Simulation summary

crystal & space group & case & method & remark & result & experimental value \\
\hline
TaNb$_6$C$_2$N$_5$ & P$\bar{6}$m2 & Pb substituting for Nb (site 1 of 3), dopant: Pb, 16.7% & GGA-PBEsol & - & N(E) within ~0.4 eV of E$_F$ 0.395 states/eV per atom & - \\
I₆Li₂Pd & - & Mg_Li in a sheet, 1 in 8 & r²SCAN+rVV10 & - & net magnetic moment of the simulation cell (spin only) 1 μB; maximum local spin moment 0.136 μB & - \\
BaMoO4 & P21/m & - & HLE16 & doubtful & directionally averaged hole effective mass (harmonic mean) 5.365 m_0 & - \\
La$_6$GeBi$_2$Te$_3$ & C2/m & neutral Bi interstitial, 36-atom supercell & r²SCAN & - & maximum displacement of a host atom from its unrelaxed position 2.429 Å & - \\
Sc5MnCu4 & P4/mmm & (110) surface, 9.0 Å film & HSE & - & electron work function 3.48 eV & - \\
Ga$_2$Al$_3$BSb$_4$As$_2$ & Cm & - & r²SCAN & - & directionally averaged hole effective mass (harmonic mean) 0.157 m_0; Ga$_2$Al$_3$BAs$_6$–Ga$_2$Al$_3$BSb$_6$ mixing energy (Cm endmembers as reference) 26.96 meV/atom & - \\
Sc4Pd2NiZn & R-3m & neutral Pd vacancy, 32-atom cell, from the pure elements & HSE & doubtful: it includes the strain energy of another functional's geometry & formation enthalpy 2.51 eV & - \\
BaPd$_2$Al & R$\bar{3}$m & Zn substituting for Al, substitution level 1/8 & GGA-PBEsol & - & N(E) within ~0.4 eV of E$_F$ 0.438 states/eV per atom & - \\
RuPt & R$\bar{3}$m & - & GGA-PBEsol & - & N(E) within ~0.4 eV of E$_F$ 1.288 states/eV per atom & - \\
La$_2$Pt$_4$Ga$_3$Al & P$\bar{4}$m2 & - & r²SCAN+SOC & - & N(E) within ~0.4 eV of E$_F$ 0.629 states/eV per atom & - \\
W$_3$Cr$_2$(001) surface & P4/mmm & thickness t = 7.6 Å & GGA-PBEsol & - & N(E) within ~0.2 eV of E$_F$ 1.164 states/eV per atom & - \\
KBa$_2$BiO$_5$ & Immm & - & HSE & - & cell volume per atom 18.7 Å3/atom & - \\
Nb$_3$B$_2$ & P4/mbm & Y substituting for Nb (6-fold site), substitution level 1/18 & r²SCAN+D3(BJ)-ATM & - & N(E) within ~0.4 eV of E$_F$ 0.360 states/eV per atom & - \\
ZrP2S6 & P42/m & Sn substituting for P, 1 in 8 & HSE & - & theoretical largest gap near E$_F$ 2.388 eV; theoretical gap between the highest occupied and lowest unoccupied levels 0.000 eV & - \\
Zr$_2$Zn$_3$(110) surface & Fdd2 & thickness t = 7.7 Å & HSE & - & theoretical E$_g$ 0.00 eV & - \\
TlCdBr3 & Pnma & (001) surface, 7.6 Å film & WC & - & E$_{vac}$ − E$_{CBM}$ 3.13 eV & - \\
Sc$_3$Pd$_{12}$Al & P4/mmm & Cu substituting for Pd (site 2 of 5), substitution level 1/24 & GGA-PBEsol & - & N(E) within ~0.4 eV of E$_F$ 0.638 states/eV per atom & - \\
ScHfRuCo & P4mm & - & HSE & - & N(E) within ~0.2 eV of E$_F$ 0.311 states/eV per atom; spin polarization ratio near the Fermi energy 38.15 % & - \\
MoCu3Se4 & P-43m & P substituting for Se, 1 in 16 & BEEF-vdW & doubtful: it includes the strain energy of another functional's geometry & substitutional energy -0.18 eV & - \\
Co$_3$Ni$_2$Cu$_2$ & R3m & - & optB88-vdW & - & N(E) within ~0.4 eV of E$_F$ 1.017 states/eV per atom; spin polarization ratio near the Fermi energy -59.01 %; maximum local spin moment 1.586 μB & - \\
Mg$_5$Zn(11$\bar{2}$0) surface & P$\bar{6}$m2 & thickness t = 7.8 Å & HSE & - & theoretical E$_g$ 0.00 eV & - \\
Zr$_6$PdSe$_2$(10$\bar{1}$0) surface & P$\bar{6}$2m & thickness t = 12.9 Å & GGA-PBEsol & - & electron work function 3.62 eV & - \\
NiPt2Ag5 & Cmmm & - & GGA-PBEsol & - & total magnetic moment per atom 0.04 μB per atom & - \\
Ni3In & P63/mmc & - & WC & - & N(E) within ~0.4 eV of E$_F$ 1.174 states/eV per atom; spin polarization ratio near the Fermi energy -21.08 %; maximum local spin moment 0.177 μB & - \\
B2 VRu & Pm$\bar{3}$m & Ge substituting for vanadium, substitution level 1/16 & r²SCAN & doubtful & N(E) within ~0.4 eV of E$_F$ 0.910 states/eV per atom; spin polarization ratio near the Fermi energy 54.91 %; net magnetic moment of the simulation cell (spin only) 10 μB; maximum local spin moment 1.091 μB & - \\
Zr$_6$CoAs$_2$ & P31m & neutral Co interstitial, 27-atom supercell & r²SCAN+rVV10 & - & N(E) within ~0.4 eV of E$_F$ 0.744 states/eV per atom & - \\
Pd$_3$S & Cmcm & - & HSE & - & N(E) within ~0.2 eV of E$_F$ 0.213 states/eV per atom & - \\
VWFe2 & P4/mmm & - & r²SCAN & - & N(E) within ~0.2 eV of E$_F$ 0.437 states/eV per atom; average Fermi velocity 3.998 10⁵ m/s & - \\
Li$_2$MgZnN$_2$(11$\bar{2}$0) surface & R3m & thickness t = 3.5 Å & HSE & - & surface energy σ 1.07 J m-2 & - \\
rutile WO2 & P42/mnm & (101) surface, 7.1 Å film & GGA-PBEsol & - & electron work function 3.77 eV & WO2 (P21/c): work function 4.95 eV \\
Zr2Pt2SSe7 & P3m1 & P substituting for Se (site 3 of 7), 1 in 21 & MACE-MPA-0 (machine-learned potential) & doubtful: it includes the strain energy of another functional's geometry & substitutional energy 1.88 eV & - \\
NiAgAl$_2$ & Fm$\bar{3}$m & - & EAM (force field) & - & NiAl–AgAl mixing energy (Pm$\bar{3}$m endmembers as reference) 64.40 meV/atom & - \\